{"compound": "Hg3In2O6", "space_group": "C2/m", "system": "spin-unpolarized", "method": "r2SCAN", "volume [Å³/atom]": 16.2}
{"compound": "AlHgO6ScSi(100) slab", "space_group": "C2", "method": "r2SCAN", "surface energy [J/m2]": 0.89}
{"compound": "BeMgTe3Zn", "space_group": "P1", "method": "HSEsol", "theoretical band gap [eV]": 3.01}
{"compound": "BaLa2O4", "space_group": "R-3m", "method": "r²SCAN+rVV10", "theoretical band gap [eV]": 3.37}
{"compound": "MnO4Pb2", "space_group": "P4_2/mbc", "method": "r2SCAN", "energy of formation [eV/atom]": -1.58}
{"compound": "B2CdIr5MgNi(10-2) slab", "space_group": "P2/m", "system": "spin-unpolarized", "method": "r2SCAN", "surface energy [J/m2]": 2.15}
{"compound": "Tb6PtI10", "space_group": "P-1", "method": "HSE06", "remark": "4f levels left out", "theoretical band gap [eV]": 1.06}
{"compound": "As2Sr4Te", "space_group": "I-42d", "method": "r²SCAN+rVV10", "density [g/cm³]": 4.74, "cohesive energy [eV/atom]": 3.92}